Computed values

Within rev-vdW-DF2, substitutional W on the Si site 2.8 Å below the Si/Ti-terminated C54-TiSi2(131) surface (indexed with a < b < c) is found to have a W z-coordinate relative to the top atoms of the clean slab (positive towards vacuum) of -2.98 Å, a W off-centering distance of 0.26 Å, a shortest W–Si distance of 2.59 Å, a shortest W–Ti distance of 2.60 Å, a net Bader charge of W of -0.30 e and a Δr_max (host atoms) of 0.19 Å.